compound	symmetry	functional	interband contribution to ε_2 at 3 eV	interband contribution to ε_2 at 5 eV
ScCu3Si2	Immm	r²SCAN	16	9.2